Calculated properties

Q: What does r2SCAN+rVV10 give for β-LiAlH4?
A: The rms displacement at 298 K (Li, c) is 0.221 Å, the rms displacement at 298 K (Li, perpendicular to c) is 0.166 Å, the rms displacement at 298 K (Al, c) is 0.144 Å, the rms displacement at 298 K (Al, perpendicular to c) is 0.113 Å, the rms displacement at 298 K (H, c) is 0.176 Å and the rms displacement at 298 K (H, perpendicular to c) is 0.172 Å.

Task: estimate the r²SCAN result for TbIr2Ge2 (terbium iridium germanide) in P4/nmm.
Answer: rms displacement at 298 K (Tb, c) 0.090 Å, rms displacement at 298 K (Tb, perpendicular to c) 0.090 Å, rms displacement at 298 K (Ir, c) 0.075 Å, rms displacement at 298 K (Ir, perpendicular to c) 0.077 Å, rms displacement at 298 K (Ge, c) 0.084 Å and rms displacement at 298 K (Ge, perpendicular to c) 0.078 Å

Task: estimate the r²SCAN result for BaMg2Si2O7 in C2/c.
Answer: rms displacement at 298 K (Ba, a) 0.106 Å, rms displacement at 298 K (Ba, b) 0.095 Å, rms displacement at 298 K (Ba, c) 0.084 Å, rms displacement at 298 K (Mg, a) 0.102 Å, rms displacement at 298 K (Mg, b) 0.085 Å and rms displacement at 298 K (Mg, c) 0.081 Å

Task: estimate the r2SCAN+rVV10 result for C4H3AgN2O in P2_1/c.
Answer: rms displacement at 298 K (O, a) 0.179 Å, rms displacement at 298 K (O, b) 0.167 Å, rms displacement at 298 K (O, c) 0.125 Å, rms displacement at 298 K (N, a) 0.134 Å, rms displacement at 298 K (N, b) 0.138 Å and rms displacement at 298 K (N, c) 0.106 Å

Task: estimate the r²SCAN result for Ca2TiO4 (calcium titanium oxide) in Pnma.
Answer: rms displacement at 298 K (Ca, a) 0.089 Å, rms displacement at 298 K (Ca, b) 0.083 Å, rms displacement at 298 K (Ca, c) 0.080 Å, rms displacement at 298 K (Ti, a) 0.077 Å, rms displacement at 298 K (Ti, b) 0.076 Å and rms displacement at 298 K (Ti, c) 0.061 Å

Task: estimate the r2SCAN+U result for double perovskite CaMnTi2O6 in P4_2mc.
Answer: rms displacement at 298 K (O, c) 0.076 Å and rms displacement at 298 K (O, perpendicular to c) 0.076 Å

Task: estimate the r2SCAN+U result for Ag3FeV2O8 (silver iron vanadium oxide) in C2/c.
Answer: rms displacement at 298 K (V, a) 0.082 Å, rms displacement at 298 K (V, b) 0.086 Å, rms displacement at 298 K (V, c) 0.098 Å, rms displacement at 298 K (O, a) 0.116 Å, rms displacement at 298 K (O, b) 0.111 Å and rms displacement at 298 K (O, c) 0.120 Å

Q: What does r2SCAN+rVV10 give for KAg2IrCl6 (potassium silver iridium chloride) in R-3?
A: The rms displacement at 298 K (K, c) is 0.148 Å, the rms displacement at 298 K (K, perpendicular to c) is 0.204 Å, the rms displacement at 298 K (Ag, c) is 0.271 Å, the rms displacement at 298 K (Ag, perpendicular to c) is 0.165 Å, the rms displacement at 298 K (Ir, c) is 0.149 Å and the rms displacement at 298 K (Ir, perpendicular to c) is 0.124 Å.

Q: What does r²SCAN give for Ag6BiF12 (silver bismuth fluoride) in P-1?
A: The rms displacement at 298 K (F, a) is 0.178 Å, the rms displacement at 298 K (F, b) is 0.171 Å and the rms displacement at 298 K (F, c) is 0.196 Å.

Task: estimate the r2SCAN+U result for Mg14ZnFeO16 (magnesium zinc iron oxide) in Pmmm.
Answer: rms displacement at 298 K (Fe, a) 0.064 Å, rms displacement at 298 K (Fe, b) 0.059 Å, rms displacement at 298 K (Fe, c) 0.060 Å, rms displacement at 298 K (O, a) 0.064 Å, rms displacement at 298 K (O, b) 0.065 Å and rms displacement at 298 K (O, c) 0.064 Å

Task: estimate the r2SCAN+U result for Ca3ZnMnO6 in R-3c.
Answer: rms displacement at 298 K (Ca, c) 0.074 Å, rms displacement at 298 K (Ca, perpendicular to c) 0.075 Å, rms displacement at 298 K (Zn, c) 0.062 Å, rms displacement at 298 K (Zn, perpendicular to c) 0.090 Å, rms displacement at 298 K (Mn, c) 0.054 Å and rms displacement at 298 K (Mn, perpendicular to c) 0.059 Å

Q: What does r²SCAN give for HoTaO4 (holmium tantalum oxide) in P2/c?
A: The rms displacement at 298 K (O, a) is 0.074 Å, the rms displacement at 298 K (O, b) is 0.076 Å and the rms displacement at 298 K (O, c) is 0.076 Å.

Task: estimate the r²SCAN result for moganite-type AlPO4.
Answer: rms displacement at 298 K (O, a) 0.111 Å, rms displacement at 298 K (O, b) 0.116 Å and rms displacement at 298 K (O, c) 0.121 Å

Q: What does r2SCAN+U give for BaMnTeO6 in P312?
A: The rms displacement at 298 K (O, c) is 0.094 Å and the rms displacement at 298 K (O, perpendicular to c) is 0.087 Å.

Task: estimate the r²SCAN result for Ti5P3 (titanium phosphide) in P6_3/mcm.
Answer: rms displacement at 298 K (Ti, c) 0.081 Å, rms displacement at 298 K (Ti, perpendicular to c) 0.067 Å, rms displacement at 298 K (P, c) 0.076 Å and rms displacement at 298 K (P, perpendicular to c) 0.065 Å

Q: What does r²SCAN give for WFeB (tungsten iron boride) in Pnma?
A: The rms displacement at 298 K (W, a) is 0.048 Å, the rms displacement at 298 K (W, b) is 0.048 Å, the rms displacement at 298 K (W, c) is 0.049 Å, the rms displacement at 298 K (Fe, a) is 0.051 Å, the rms displacement at 298 K (Fe, b) is 0.059 Å and the rms displacement at 298 K (Fe, c) is 0.050 Å.